First-principles data

A vacancy–Ba defect pair (v_O–Ba_Hf) in monoclinic HfO2 [P21/c] (on the O site with 3 Hf neighbours at a mean 2.08 Å, net spin 0 μB at charge +2 and 1 μB at charge +1) was studied in DD-r²SCAN (remark: one charge is never the lowest (negative U); the host also self-traps holes; such values missed their lab check), where its vertical photoionization energy (hole release from charge +2) equals 6.00 eV.
Within hybrid DFT (HSE06), S at the O position (S_O) in HfZrO4 [Pc] (on the O site with 2 Hf + 1 Zr neighbours at a mean 2.11 Å, net spin 0 μB at charge +2 and 1 μB at charge +1, in a metastable form at charge +1) (remark: a lower electronic state was found; one charge is never the lowest (negative U); the host also self-traps holes; such energies were too low in their lab check) is found to have a vertical photoionization energy (hole release from charge +2) of 5.22 eV.